Computed values

wurtzite-derived Mg2PN3; r²SCAN with the gap of HSE06, with independent particles; film extinction coefficient at 193 nm 0.19; index of refraction of the film at 193 nm 2.62
hexagonal Ni2MnS3 (P63/mmc); r²SCAN with the gap of HSE06, with independent particles; film extinction coefficient at 193 nm 1.34; index of refraction of the film at 193 nm 2.44
rhombohedral CaAgI3 (R-3); r²SCAN with the gap of HSE06, with independent particles; film extinction coefficient at 193 nm 1.41; index of refraction of the film at 193 nm 2.31
TlNO3-III (Pnma); r²SCAN with the gap of HSE06, with independent particles; film extinction coefficient at 193 nm 0.82; index of refraction of the film at 193 nm 2.25
tetragonal Cu2PuO4 (I41/a); r²SCAN+U with the gap of HSE06, with independent particles; film extinction coefficient at 193 nm 0.87; index of refraction of the film at 193 nm 2.01
tetragonal DyHg7 (I4/mmm); r²SCAN, with independent particles; film extinction coefficient at 193 nm 1.16; index of refraction of the film at 193 nm 0.83; thickness for OD 3 at 193 nm 98 nm
monoclinic LiLuTaN3 (C2); r²SCAN with the gap of HSE06, with independent particles; film extinction coefficient at 193 nm 0.85; index of refraction of the film at 193 nm 2.35
monoclinic Hf2IrAl3 (P21/m); r²SCAN, with independent particles; film extinction coefficient at 193 nm 2.44; index of refraction of the film at 193 nm 1.62; thickness for OD 3 at 193 nm 44 nm
tetragonal YOs2Ge2 (I4/mmm); r²SCAN, with independent particles; film extinction coefficient at 193 nm 1.97; index of refraction of the film at 193 nm 2.30; thickness for OD 3 at 193 nm 53 nm
monoclinic CaBi2O4 (C2/c); r²SCAN with the gap of HSE06, with independent particles; film extinction coefficient at 193 nm 1.10; index of refraction of the film at 193 nm 2.24
tetragonal HfTaCN (P4/mmm); r²SCAN, with independent particles; film extinction coefficient at 193 nm 1.76; index of refraction of the film at 193 nm 2.18
monoclinic CaZn3Sb8O16 (P2); r²SCAN+rVV10 with the gap of HSE06, with independent particles; film extinction coefficient at 193 nm 1.23; index of refraction of the film at 193 nm 1.97
hexagonal Re2Mn3Si (P63/mmc); r²SCAN, with independent particles; film extinction coefficient at 193 nm 2.40; index of refraction of the film at 193 nm 1.51; thickness for OD 3 at 193 nm 45 nm
Li2In2TeS3 (C2); r²SCAN+rVV10 with the gap of HSE06, with independent particles; film extinction coefficient at 193 nm 1.68; index of refraction of the film at 193 nm 2.36
monoclinic BaCa6Pd3O12 (C2); r²SCAN with the gap of HSE06, with independent particles; film extinction coefficient at 193 nm 1.20; index of refraction of the film at 193 nm 2.18
trigonal CsTi2SbO6 (P-3); r²SCAN with the gap of HSE06, with independent particles; film extinction coefficient at 193 nm 1.20; index of refraction of the film at 193 nm 2.11
rhombohedral LuYSbS (R3m); r²SCAN, with independent particles; film extinction coefficient at 193 nm 1.86; index of refraction of the film at 193 nm 1.84
orthorhombic YBiO3 (Pnma); r²SCAN with the gap of HSE06, with independent particles; film extinction coefficient at 193 nm 1.38; index of refraction of the film at 193 nm 2.74
zinc-blende CdTe (F-43m); r²SCAN+rVV10 with the gap of HSE06, with independent particles; film extinction coefficient at 193 nm 1.98; index of refraction of the film at 193 nm 2.01
LaRuSn3 (Pm-3n); r²SCAN, with independent particles; film extinction coefficient at 193 nm 2.34; index of refraction of the film at 193 nm 1.20; thickness for OD 3 at 193 nm 47 nm
triclinic Ba2La2HfTi3O10N2 (P1); r²SCAN with the gap of HSE06, with independent particles; film extinction coefficient at 193 nm 1.05; index of refraction of the film at 193 nm 2.37
tetragonal Cu3GeS4 (I-42m); r²SCAN+rVV10, with independent particles; film extinction coefficient at 193 nm 1.54; index of refraction of the film at 193 nm 2.23
orthorhombic GdTiNbO6 (Pna21); r²SCAN with the gap of HSE06, with independent particles; film extinction coefficient at 193 nm 1.57; index of refraction of the film at 193 nm 2.46
orthorhombic Ta2OsIrSi2 (Pmc21); r²SCAN, with independent particles; film extinction coefficient at 193 nm 2.21; index of refraction of the film at 193 nm 2.36; thickness for OD 3 at 193 nm 47 nm